Y3Ge2Si2 [C2/m], (001) surface, 6.7 Å film; PBEsol; work function Φ 2.91 eV
Zn₄STe₃(100) surface [I4̄2m], thickness t = 8.8 Å; HSE06; VBM depth below vacuum 4.95 eV